r²SCAN (VASP, relaxed) predicts that the As_Si defect with 2 Ti and 3 Si in its coordination shell at site 1 in plane 1 of the Si/a-Ti0.50Si0.50 junction (wide sample 1) has a segregation energy ΔE_seg vs. bulk of -1.39 eV, an electron barrier height shift of 0.0238 eV and an extra volume due to the impurity atom of 1.36 Å^3.